Simulation summary

Compound	System	Functional	Remark	Voronoi spin population of the atom [electrons]
Si	N-Au pair (N(Si)–Au(Si)), charge 0, spin 1, about C3v symmetry, nucleus: Au with 3 Si at 2.41 Å, part of the defect and with the most spin	DD-PBE0 on HSE06 geometries	the ground state is unsure	0.369